Simulation summary

## MgGaF₅ [C222₁]
r²SCAN results
largest longitudinal component of the piezoelectric stress tensor in any direction: 0.18 C/m²
maximum longitudinal piezoelectric strain constant: 1.4 pC/N
largest shear component of the piezoelectric strain tensor: 7.5 pC/N
hydrostatic piezoelectric strain coefficient (magnitude): 0.0 pC/N
maximum longitudinal piezoelectric voltage coefficient: 24.5 mV m/N
highest electromechanical coupling constant K² (thickness mode): 0.3 %

## ordered Mg₀.₂Cd₀.₈Se [R3m], at 300 kelvin
r²SCAN+rVV10 results
a-axis lattice thermal conductivity of a single 100 nm grain: 3.1 W/m·K
lattice contribution to the thermal conductivity along b within one grain of size 100 nm: 3.1 W/m·K
phonon thermal conductivity in the c direction inside one 100 nm grain: 1.7 W/m·K